DFT results

According to r2SCAN, quasi-harmonic to first order, iron gallium germanide (Fe3GaGe2) (P6/mmm, no. 191) has a direction-averaged linear expansion coefficient α_L(300 K) computed with the r2SCAN functional of 11.3 ppm/°C, a r²SCAN mean coefficient of linear thermal expansion (CLTE) between 300 and 1000 K of 12.2 ppm/°C, a r2SCAN Grüneisen parameter γ at 300 K of 1.59 and an α_V B_T (300 K, r²SCAN) of 4.18 MPa/K.